Calculated properties

melt-quenched amorphous Mo34W16Ti10B40 (at.%) by r2SCAN (remark: a learned potential made the glass; this method failed its lab check) => thermal conductivity (electronic + lattice) at room temperature 4.78 W/(m·K), electron thermal conductivity at room temperature 4.23 W/(m·K), phononic thermal conductivity k_ph at room temperature 0.56 W/(m·K)
melt-quenched amorphous Ni50W30B20 by r2SCAN (remark: a learned potential made the glass; this method failed its lab check) => thermal conductivity (electronic + lattice) at room temperature 5.21 W/(m·K), electron thermal conductivity at room temperature 4.61 W/(m·K), phononic thermal conductivity k_ph at room temperature 0.60 W/(m·K)
amorphous Cu64La23Al13 by r2SCAN (remark: a learned potential made the glass; this method failed its lab check) => thermal conductivity (electronic + lattice) at room temperature 5.46 W/(m·K), electron thermal conductivity at room temperature 5.07 W/(m·K), phononic thermal conductivity k_ph at room temperature 0.39 W/(m·K)
glassy Zr62N38 (at.%) by r2SCAN (remark: a learned potential made the glass; some cells are partly ordered; this method failed its lab check) => thermal conductivity (electronic + lattice) at room temperature 3.26 W/(m·K), electron thermal conductivity at room temperature 2.65 W/(m·K), phononic thermal conductivity k_ph at room temperature 0.61 W/(m·K)
amorphous W75Al18Ta7 by r2SCAN (remark: a learned potential made the glass; some cells are partly ordered; this method failed its lab check) => thermal conductivity (electronic + lattice) at room temperature 4.93 W/(m·K), electron thermal conductivity at room temperature 4.42 W/(m·K), phononic thermal conductivity k_ph at room temperature 0.51 W/(m·K)
melt-quenched amorphous W90Si10 by r2SCAN (remark: a learned potential made the glass; some cells are partly ordered; this method failed its lab check) => thermal conductivity (electronic + lattice) at room temperature 5.32 W/(m·K), electron thermal conductivity at room temperature 4.74 W/(m·K), phononic thermal conductivity k_ph at room temperature 0.59 W/(m·K)
glassy Ti55Zr14Y12N19 (at.%) by r2SCAN (remark: a learned potential made the glass; some cells are partly ordered; this method failed its lab check) => thermal conductivity (electronic + lattice) at room temperature 3.67 W/(m·K), electron thermal conductivity at room temperature 3.13 W/(m·K), phononic thermal conductivity k_ph at room temperature 0.54 W/(m·K)
melt-quenched amorphous La44Ca30Ti26 (at.%) by r2SCAN (remark: a learned potential made the glass; the alloy has partly unmixed; this method failed its lab check) => thermal conductivity (electronic + lattice) at room temperature 4.03 W/(m·K), electron thermal conductivity at room temperature 3.79 W/(m·K), phononic thermal conductivity k_ph at room temperature 0.23 W/(m·K)
melt-quenched amorphous Ni69La25P6 (at.%) by r2SCAN (remark: a learned potential made the glass; this method failed its lab check) => thermal conductivity (electronic + lattice) at room temperature 3.60 W/(m·K), electron thermal conductivity at room temperature 3.15 W/(m·K), phononic thermal conductivity k_ph at room temperature 0.46 W/(m·K)
melt-quenched amorphous Mo62Si10B28 (at.%) by r2SCAN (remark: a learned potential made the glass; this method failed its lab check) => thermal conductivity (electronic + lattice) at room temperature 5.42 W/(m·K), electron thermal conductivity at room temperature 4.75 W/(m·K), phononic thermal conductivity k_ph at room temperature 0.67 W/(m·K)
amorphous Ta73Ni27 by r2SCAN (remark: a learned potential made the glass; some cells are partly ordered; this method failed its lab check) => thermal conductivity (electronic + lattice) at room temperature 5.54 W/(m·K), electron thermal conductivity at room temperature 5.00 W/(m·K), phononic thermal conductivity k_ph at room temperature 0.54 W/(m·K)
melt-quenched amorphous Ta75P25 by r2SCAN (remark: a learned potential made the glass; this method failed its lab check) => thermal conductivity (electronic + lattice) at room temperature 4.41 W/(m·K), electron thermal conductivity at room temperature 3.94 W/(m·K), phononic thermal conductivity k_ph at room temperature 0.47 W/(m·K)